DFT results

Compound  Symmetry  Functional  Remark  Result
W6S3O  Amm2  GFN1-xTB (tight binding)  doubtful: it relaxed to a cell whose proportions differ from the given one's by over 8%  volume per atom 16.1 Å3/atom
Ca2SrCuO4  Cmmm  DFT (PBEsol)  -  mean density of states in a window of roughly ±0.2 eV centred on E_F 0.088 states/eV per atom